{"compound": "HCl-loaded (2.0 per nm²) GaN(10-10) with one OH bound to each top Ga and one H bound to each top N", "system": "removal of one surface atom as NH3(g), cell area 0.99 nm²", "method": "RPBE//r2SCAN+rVV10", "remark": "not checked against measurements; an upper bound", "energy cost of removal at the easiest site found, with any ligands abstracted from the surface [eV]": -0.23}
{"compound": "ZnGaInO4", "space_group": "P2/m, monoclinic", "system": "Zn antisite on the Ga site paired with a Ga vacancy, no cation disorder, net spin moment 0 μB in charge state -2 and 1 μB in charge state -3, charge state -2 being a metastable configuration", "method": "r2SCAN meta-GGA", "remark": "one charge is never the lowest (negative U); may be a broken-symmetry spin state; the pair isn't bound at some charges; from an extrapolated curve; such barriers missed their lab check, and real ones can be far lower", "classical hole capture barrier at charge -3 from the configuration coordinate diagram [eV]": 0.17}
{"compound": "amorphous In-Ga-Zn-O (In:Ga:Zn = 3:1:2)", "system": "Ga atom (bonded to 5 O; 2.95 Å from the defect) at interstitial H (charge +1; as a hydroxyl; nearest metals Zn at 2.5 Å, In at 2.5 Å, In at 2.8 Å, In at 2.9 Å and Ga at 2.9 Å)", "method": "r2SCAN meta-GGA", "remark": "not checked against measurements; a learned potential made the glass; without the cell's charged background, about 0.2 eV higher per unit of positive charge; with the core hole its sign may differ", "initial-state gallium 1s core-electron binding energy minus its mean value in the film without defects [eV]": 0.11, "initial-state contribution to the Ga 1s binding energy shift, referenced to the same atom with no defect present [eV]": 0.04}
{"compound": "monoclinic HfO2", "space_group": "P2_1/c, monoclinic", "system": "substitutional Sc on the Hf site paired with substitutional Ti on the Hf site, charge 0, spin 1/2, about C1 symmetry, nucleus: Sc with 7 O at 2.12 to 2.32 Å, part of the defect, 2.19 Å from the atom with the most spin", "method": "DD-PBE0 on HSE06 geometries", "remark": "not checked against measurements; a lower, rearranged state exists", "nuclear quadrupole coupling constant of ⁴⁵Sc [MHz]": 15.0}
{"compound": "amorphous In-Ga-Zn-O (In:Ga:Zn = 2:3:1)", "system": "Ga atom (neighbours O at 1.81, 1.85, 1.85 and 1.94 Å; nearest metal In at 3.05 Å; 2.7 Å from the defect) at interstitial H (charge +1; as a hydroxyl; nearest metals Ga at 2.5 Å, In at 2.6 Å, Ga at 2.7 Å, In at 2.9 Å and Ga at 2.9 Å)", "method": "r2SCAN ΔSCF", "remark": "not checked against measurements; a learned potential made the glass; without the cell's charged background, about 0.2 eV higher per unit of positive charge", "Ga 2p core-level binding energy shift relative to the Ga average in the defect-free film [eV]": 0.12}
{"compound": "bare Si(111), with adatoms and rest atoms (2×2)", "system": "Ga atom (in C2H6Ga; bonded to 2 C, and to Si of the surface) of reacted GaMe3 (split into C2H6Ga (on Si) and CH3 (on Si)), adsorption density 0.65 nm⁻²", "method": "PBEsol ΔSCF on r2SCAN+rVV10 geometries", "remark": "its lab check passed, but had no case like this; the real surface's full reconstruction is left out; its calibration, in a metal, may not carry over; other products may be lower", "Ga 2p3/2 core-level binding energy (CLBE, from the surface's pre-adsorption vacuum level, aligned to one measured peak) [eV]": 1121.88}
{"compound": "ZrN", "space_group": "Fm-3m", "system": "Ge migration by the vacancy mechanism, on N's site, paired with a vacancy of N", "method": "r2SCAN meta-GGA", "q_Bader(Ge) at the transition state [e]": -1.54, "Ge magnetic moment at the saddle point [μ_B]": 0, "defect relaxation volume in the saddle-point configuration [Å³]": 18.9, "shortest Ge–Zr separation in the transition-state geometry [Å]": 2.28, "shortest Ge–N separation in the transition-state geometry [Å]": 2.95}
{"compound": "c-In2O3", "system": "substitutional Mo on the In site paired with substitutional N on the O site, charge state +1, C1 symmetry", "method": "RPBE at r2SCAN's lattice", "nitrogen–molybdenum bond distance in the defect center [Å]": 1.792}
{"compound": "Al/o-ZrO2/Al stack in short circuit ((001)-oriented Pca2_1 film, (110)-oriented metal)", "system": "8 cation planes thick, fcc Al strained to fit the film, abrupt single-domain model, polarization counted from cubic fluorite, polarized from bottom to top, with one O moved from the film's outermost layer into the electrode at the bottom interface, one per 80 Å², neutral cell, planes counted from the interface that the polarization points away from", "method": "r2SCAN+rVV10", "remark": "not checked against measurements; the electrode is strained by up to 6.5%; an electrode reconstructed", "defect-induced Δ(E_band − EF) in cation plane 1 [eV]": -0.03, "defect-induced Δ(E_band − EF) in cation plane 2 [eV]": -0.15, "defect-induced Δ(E_band − EF) in cation plane 3 [eV]": -0.13, "defect-induced Δ(E_band − EF) in cation plane 4 [eV]": -0.10, "defect-induced Δ(E_band − EF) in cation plane 5 [eV]": -0.08, "defect-induced Δ(E_band − EF) in cation plane 6 [eV]": -0.06}
{"compound": "the reaction SiH3N(CH3)2* → N(CH3)2* + SiH3* on Si-terminated C54-TiSi2(111) precovered with 13.2 F per nm²", "system": "1.36 nm² cell", "method": "rev-vdW-DF2", "remark": "this method missed its lab check on clean surfaces' barriers; the layer has a lower arrangement that the search missed; the barrier may be too high, as the path starts above the reactants' lowest state; the surface itself rearranges; counts from the reactant's rearranged layer; the top may be too high, as its layer is in a higher form than the reactant's; the search may have missed a lower arrangement of the layer; may include a further rebuilding of the surface; the layer is metastable; any barrier to entering the layer is left out", "ETS relative to the gas-phase reactant [eV]": 0.09}
{"compound": "(111) face of bare aluminum", "system": "ordered monolayer of the phosphonic acid C11H25O3P (R-PO(OH)2 → RPO3H* + ½ H2, R = undecyl), 4.84 × 10¹⁴ molecules/cm², 1 per cell", "method": "rev-vdW-DF2", "remark": "this kind of calculation missed its lab check", "film thickness from the topmost atom of the uncoated substrate to the topmost atom of the monolayer, ignoring hydrogen [Å]": 14.9}
{"compound": "gas-phase protolysis Rh(EtCp)(chd) + HI → Rh(chd)I + EtCpH", "system": "EtCpH: 1-ethylcyclopentadiene, chd: 1,3-cyclohexadiene", "method": "transition-state theory with Eckart tunneling on ωB97M-V//ωB97X-D3(BJ)", "remark": "this method missed its lab check on rates", "log10 of the per-collision reaction probability at 100 °C in the high-pressure limit": -12.6, "log10 of the per-collision reaction probability at 200 °C in the high-pressure limit": -10.9, "log10 of the per-collision reaction probability at 300 °C in the high-pressure limit": -9.7, "log10 of the per-collision reaction probability at 400 °C in the high-pressure limit": -8.9}
{"compound": "θ-Al2O3", "system": "substitutional F on the O site paired with substitutional Mg on the Al site, charge -1, spin 1/2, on the O site with 3 Al at a mean 1.83 Å and the Al site with 6 O at a mean 1.93 Å, about C1 symmetry, nucleus: Mg with 5 O at 1.97 to 2.16 Å and 1 F at 2.14 Å, part of the defect, 3.23 Å from the atom with the most spin", "method": "PBEsol on HSE06 geometries", "remark": "this charge is never the stable one; the isotropic part lacks core polarization", "isotropic part of the ²⁵Mg hyperfine tensor [MHz]": -4.95, "anisotropic ²⁵Mg hyperfine coupling constant b (A∥ = a + 2b) [MHz]": -0.36}
{"compound": "adsorbed N2O on Ir(111) with preadsorbed Cl at 7.8 atoms/nm²", "system": "A = 1.03 nm²", "method": "rev-vdW-DF2", "remark": "the search may have missed a lower arrangement of the layer", "N-N bond length of the adsorbed species [Å]": 1.14, "d(N–O) in the adsorbate [Å]": 1.19}
{"compound": "one Ca atom on a free-standing octahedral (1T) TiS2 monolayer missing one S atom from the upper face and a nearest S atom from the lower face", "method": "rev-vdW-DF2 on r2SCAN+rVV10 geometries", "remark": "not checked against measurements; the empty opening is metastable; the highest hop lies on one face, not in the crossing; assumes that the spin changes freely", "barrier to cross the sheet from its landing position [eV]": 1.50}
{"compound": "near-interfacial V_O in Si0.75Ge0.25(001)/SiO2/HfO2 (Si0.75Ge0.25 pseudomorphic to Si)", "system": "1.2 Å into the amorphous SiO2 from interface 1, the upper (001) face of Si0.75Ge0.25 against SiO2, total charge 0, reaction: Si-Si + H2O → Si-OH + H-Si", "method": "r2SCAN+rVV10", "remark": "one path at one site in one model; may include a change elsewhere in the stack; not checked against measurements", "energy change from the isolated neutral site and gaseous H2O to the initial state [eV]": -0.46, "transition-state energy relative to the isolated neutral site and gas-phase H2O [eV]": 0.16, "final-state energy relative to the isolated neutral site and gas-phase H2O [eV]": -2.37}
{"compound": "AlSb", "space_group": "F-43m, cubic", "system": "antimony recoil atom, individual trajectory, 144-atom cell, T = 0 K, struck atom bound to 4 Al atoms and given 10.9 eV of kinetic energy, directed about 3° from [-1-1-1] and 3° from the direction of a bonding partner, Al atom 2.7 Å forward along the recoil axis at a lateral offset of 0.1 Å", "method": "r2SCAN molecular dynamics", "number of surviving Al vacancies": 1, "number of surviving Sb vacancies": 0.00, "number of displaced atoms remaining (interstitial, off-site or antisite)": 1, "number of same-species replacements": 0.00, "final PKA displacement [Å]": 0.3}
{"compound": "gaseous SbCl2", "system": "name: antimony dichloride", "method": "binary-encounter-Bethe (BEB) theory on G0W0 levels//ωB97X-D3(BJ)", "remark": "not checked against measurements", "electron-impact TICS at 70 eV [Å²]": 11.6, "electron-impact TICS at 100 eV [Å²]": 10.8, "electron-impact TICS at 200 eV [Å²]": 8.05, "electron-impact TICS at 500 eV [Å²]": 4.49, "electron-impact TICS at 1000 eV [Å²]": 2.66}
{"compound": "a Ga vacancy near the interface of SiO2 on the polar faces of GaN", "system": "6.0 Å into the GaN from interface 1, the Ga face, (0001), of GaN against SiO2, at a site bonded to 4 N", "method": "HSE06 hybrid DFT", "remark": "one site in one model; a metastable level; the defect moves or rebonds away from this site; this method missed its lab check", "thermodynamic charge transition level ε(+2/+1) referenced to the GaN valence band maximum [eV]": 1.06, "CTL (+2/+1) depth below the GaN CBM [eV]": 2.15, "+2/+1 trap level above the valence band edge of amorphous SiO2 [eV]": 2.08, "trap level (+2/+1) below EC of a-SiO2 [eV]": 5.40, "thermodynamic charge transition level ε(+1/0) referenced to the GaN valence band maximum [eV]": 1.03, "CTL (+1/0) depth below the GaN CBM [eV]": 2.18}
{"compound": "Hf0.5Zr0.5O2-on-SiO2 dielectric stack on the (001) surface of silicon", "system": "interstitial H (charge +1; 1.2 Å into the amorphous SiO2 from the SiO2/Hf0.5Zr0.5O2 interface nearest the channel's lower face; nearest its centre are H at 0.0 Å, O at 1.0 Å and O at 2.1 Å) in a stack", "method": "PBEsol on HSE06 geometries", "remark": "atoms' shifts narrowly missed their lab check; one small model of the interface", "defect-induced Si 2p core-level binding energy shift (initial-state approximation, single atom at 2.5 Å from the defect centre, higher-valued of 2 groups there) [eV]": 0.47, "initial-state O 1s binding energy shift due to the defect, for a single atom 2.6 Å from the defect centre [eV]": 0.68, "initial-state O 1s binding energy shift due to the defect, for a single atom 2.7 Å from the defect centre [eV]": 0.44, "initial-state Zr 3d binding energy shift due to the defect, for a single atom 2.7 Å from the defect centre [eV]": 0.59, "initial-state Si 2p binding energy shift due to the defect, for a single atom 2.9 Å from the defect centre [eV]": 0.49, "defect-induced chemical shift of the oxygen 1s binding energy (initial state, one atom, lower-valued of 2 environments at 3.0 Å from the defect centre) [eV]": 0.32}
{"compound": "amorphous In-Ga-O with In:Ga = 3:1", "system": "O atom (bonded to 2 In and 1 Ga; 3.50 Å from the defect) at an O vacancy with one H 3.6 Å away (charge -1; as H on metal; the missing O was bonded to 3 In and 1 Ga; the metals nearest to the vacant site are Ga at 1.3 Å, In at 1.7 Å, In at 2.6 Å, In at 2.6 Å and In at 3.7 Å)", "method": "r2SCAN meta-GGA", "remark": "not checked against measurements; a learned potential made the glass; metals trap two of the electrons, and in HSE06 such forms are almost never as stable as charge +1; without the cell's charged background, about 0.2 eV higher per unit of positive charge; with the core hole its sign may differ", "initial-state oxygen 1s core-electron binding energy minus its mean value in the film without defects [eV]": -0.94, "initial-state contribution to the O 1s binding energy shift, referenced to the same atom with no defect present [eV]": -0.26}
{"compound": "amorphous In-Ga-O with In:Ga = 1:2", "system": "O atom (neighbours Ga at 1.85 Å (which has 4 O), Ga at 1.87 Å (4 O), In at 2.37 Å (5 O); 2.79 Å from the defect) at an O vacancy (charge +1; the missing O was bonded to 1 In and 2 Ga; nearest metals Ga at 1.6 Å, In at 1.8 Å, Ga at 2.6 Å, Ga at 3.3 Å and In at 3.4 Å)", "method": "r2SCAN meta-GGA", "remark": "a learned potential made the glass; this form is never the stable one in HSE06", "s-orbital spin population in the atom's PAW sphere [electrons]": 0.008, "α minus β p-electron population in the atom's PAW sphere [electrons]": 0.049}
{"compound": "gas-phase dissociative ionization e⁻ + TaO(OH)(OtBu)2 → TaO(OH)(OtBu) + OtBu⁺ (rearranged) + 2 e⁻", "method": "B2GP-PLYP-D3(BJ)//ωB97X-D3(BJ)", "remark": "not checked against measurements", "thermochemical threshold at 0 K [eV]": 11.15}
{"compound": "COOH adsorbed on the (10-15) face of ruthenium already covered with 1.8 cyclopentadienyl ligands per square nanometer", "system": "A = 1.69 nm²", "method": "optB88-vdW//rev-vdW-DF2", "remark": "the same calculation in rev-vdW-DF2 missed its lab check on clean surfaces", "E_f [H2O(g)/CH4(g)/H2(g) reference] [eV]": 0.55}
{"compound": "amorphous In-Ga-Zn-O (In:Ga:Zn = 2:1:3)", "system": "Ga atom (with a share of the trapped electrons; neighbours O at 1.86, 1.88 and 1.94 Å; nearest metal Zn at 2.53 Å; 1.56 Å from the defect) at an O vacancy (charge 0; the missing O was bonded to 1 Ga and 3 Zn; nearest metals Ga at 1.6 Å, Zn at 1.7 Å, Zn at 1.9 Å, Zn at 2.4 Å and Zn at 3.4 Å)", "method": "LAK on r2SCAN geometries", "remark": "such values missed their lab check; a learned potential made the glass", "⁷¹Ga quadrupolar coupling constant C_Q [MHz]": 15.7, "EFG asymmetry parameter η": 0.04}
{"compound": "zinc-blende CdTe", "space_group": "F-43m", "system": "As on Te's site next to P on Te's site, charge +2, atom: Cd with 1 P at 2.50 Å and 2 Te at 2.78 to 2.79 Å, 2.5 Å from the defect", "method": "PBEsol ΔSCF on r2SCAN geometries", "remark": "such values missed their lab check, which had only other elements", "Cd 3d binding energy shift with respect to the pristine bulk [eV]": 0.68}
{"compound": "monoclinic ZrO2", "space_group": "P21/c", "system": "Au on Zr's site, net spin 0 μB at charge -1 and 1 μB at charge -2", "method": "HISS", "remark": "such values missed their lab check", "vertical photoluminescence energy for electron capture at charge -1 [eV]": 0.76, "vertical excitation energy from the defect level to the CBM, initial charge state -2 [eV]": 3.77}
{"compound": "dissociation of adsorbed Mo(C6H6) into adsorbed Mo and adsorbed C6H6 on the Si-terminated Mo5Si3(110) surface", "method": "harmonic transition-state theory on optB88-vdW//rev-vdW-DF2", "remark": "the same calculation in rev-vdW-DF2 missed its lab check on barriers; only an estimate, as no saddle converged", "log10(k1/s⁻¹), forward step, T = 200 °C": -13.2, "log10(k1/s⁻¹), forward step, T = 300 °C": -8.7, "log10(k1/s⁻¹), forward step, T = 400 °C": -5.5}
{"compound": "amorphous In-Zn oxide (In:Zn = 1:5)", "system": "O atom (bonded to 1 In and 4 Zn; 2.50 Å from the defect) at an O vacancy holding one H (charge -1; as H on metal; the missing O was bonded to 4 Zn; nearest metals Zn at 1.7 Å, Zn at 1.8 Å, Zn at 1.9 Å, Zn at 2.1 Å and Zn at 3.2 Å)", "method": "r2SCAN meta-GGA", "remark": "not checked against measurements; a learned potential made the glass; it may ionize in a larger cell; metals trap two of the electrons, and in HSE06 such forms are almost never as stable as charge +1; without the cell's charged background, about 0.2 eV higher per unit of positive charge; with the core hole its sign may differ", "initial-state oxygen 1s core-electron binding energy minus its mean value in the film without defects [eV]": -0.15, "initial-state contribution to the O 1s binding energy shift, referenced to the same atom with no defect present [eV]": 0.08}
{"compound": "amorphous ZrO2 on amorphous Al2O3", "system": "Al atom (bonded to 3 O at 1.86 to 1.89 Å and 1 Zr at 3.15 Å; 1.7 Å from the defect's centre; 1.6 Å into the amorphous Al2O3 from the interface) at an O vacancy (charge 0; 0.1 Å into the amorphous Al2O3 from the interface) in a stack", "method": "PBEsol ΔSCF on HSE06 geometries", "remark": "atoms' shifts narrowly missed their lab check; one small model of the interface; the frozen core made Al's shifts 12% off in test molecules", "Al 2p binding energy shift relative to the average inside the defect-free amorphous Al2O3 [eV]": -1.06, "initial-state contribution to the Al 2p core-level shift relative to the mean line position inside defect-free amorphous Al2O3 [eV]": -0.03, "core-hole relaxation contribution to the Al 2p chemical shift vs. the defect-free a-Al2O3 interior average [eV]": -1.03}
{"compound": "amorphous In-Ga-Zn-O (In:Ga:Zn = 4:2:3)", "system": "Ga atom (with a share of the trapped electrons; neighbours O at 1.84, 1.90 and 2.02 Å; nearest metal Zn at 2.50 Å; 1.49 Å from the defect) at an O vacancy (charge 0; the missing O was bonded to 1 In, 1 Ga and 2 Zn; nearest metals Ga at 1.5 Å, Zn at 1.7 Å, Zn at 2.1 Å, In at 2.4 Å and Zn at 3.4 Å)", "method": "HSE06 on r2SCAN geometries", "remark": "such values missed their lab check; a learned potential made the glass; the sign means little, as η is near 1", "⁷¹Ga quadrupolar coupling constant C_Q [MHz]": 25.5, "EFG asymmetry parameter η": 0.89}
{"compound": "Si-Si bond cleavage in Si(OH)3-SiH2SiH3 (a cluster model of silicon) by F⁻ in aqueous solution", "system": "plus 3 explicit H2O, etchant conc. 1 M, proceeding associatively", "method": "r2SCAN-D4/SMD//B3LYP-D4", "remark": "this method missed its lab check", "free energy of the product complex with respect to the isolated reactants at 25 °C [kJ/mol]": -83.1}